Simulation summary

ScCo3C (space group Pm-3m) / PBE / enthalpy of formation -0.29 eV/atom
SiC (space group P63/mmc) / r²SCAN+rVV10 (remark: doubtful: it includes the strain energy of another functional's geometry) / enthalpy of formation 0.48 eV/atom [measured: SiC (β, cubic, F-43m): formation enthalpy = -65.3 kJ/mol, or -0.338 eV/atom (298 K)]